Crystal, Symmetry, Case, Theory, Result, observed
"Al2O3: α-Al2O3 with 1 F and 2 O added, in charge state −1, structure eea4b2", -, -, r2SCAN, energy relative to the initial configuration -0.11 eV, -
"InAs: the InAs(110) surface with 1 O and 2 S added, structure 5fd462", -, -, PBEsol, energy relative to the initial configuration 0.10 eV, -
Ra2PdAu, Fm-3m, (110) surface, r2SCAN, E_vac − EF 2.11 eV, -
rhombohedral YAlO3 (yttrium monoaluminate), #167, -, r2SCAN, mass per unit volume 5.39 g/cc; E_coh per atom 6.85 eV atom⁻¹, "YAlO3 (orthorhombic perovskite, Pnma): density 5.35 g/cm³"